First-principles data

compound	symmetry	case	theory	remark	min eig(P_ij), elastic dipole tensor, q = +1, E_F − E_VBM = 0 (positive for expansion) [eV]	middle of the three eigenvalues of the elastic dipole P, charge state q = +1, Fermi level pinned at the VBM, P > 0 for expansion [eV]	maximum eigenvalue of the elastic dipole tensor P_ij for q = +1 and E_F = E_VBM (positive = expansive) [eV]
4H-silicon carbide	P63mc, hexagonal	pair made of germanium replacing silicon and fluorine replacing carbon, in its lowest form at each charge	r²SCAN	not checked against measurements	-0.9	9.6	21.0